Simulation summary

| Formula | System | Functional | Remark | Binding energy of occupied level 7, counted from the highest, with levels of like energy grouped [eV] | Binding energy of occupied level 8, counted from the highest, with levels of like energy grouped [eV] | Binding energy of occupied level 9, counted from the highest, with levels of like energy grouped [eV] | Binding energy of occupied level 10, counted from the highest, with levels of like energy grouped [eV] | Binding energy of occupied level 11, counted from the highest, with levels of like energy grouped [eV] | Binding energy of occupied level 12, counted from the highest, with levels of like energy grouped [eV] |
|---|---|---|---|---|---|---|---|---|---|
| gaseous RuMeF | name: fluoro(methyl)ruthenium | G0W0@ωB97X-D3(BJ)//ωB97X-D3(BJ) | not checked against measurements | 11.6 | 12.4 | 13.1 | 13.9 | 13.9 | 14.4 |